Within r2SCAN, monoclinic C$_{4}$N$_{3}$Ti$_{8}$ (C2/m, #12) is found to have a ξ$_{clean}$ (r²SCAN) of 3827 nm, a London magnetic penetration depth of the defect-free crystal of 63 nm, a twice the first moment of the Eliashberg function α²F(ω) in r2SCAN of 894 meV² and an ω$_{log}$ (r2SCAN) of 44.0 meV.